Fe2SrO4 (F-43m), transition: Curie by r2SCAN linear response -> linear-response Curie–Weiss temperature ΘCW -1903 K, magnon bandwidth from linear-response theory 236 meV